First-principles data

According to DFT (PBEsol), K2PbSe2O8 (R-3m) has a volume of 15.2 Å³/atom. At the rev-vdW-DF2 level, CsCl-type rhodium aluminide shows a density of states within about 0.2 eV of the Fermi level of 0.309 states/eV per atom and a mean Fermi velocity of 5.210 10⁵ m/s.